CuAlTe2 (I-42d) by an optimally tuned hybrid (PBE-based, with a spin-orbit correction) -> excess of the minimum direct energy gap over E$_g$ as predicted by the optimally tuned hybrid 0.00 eV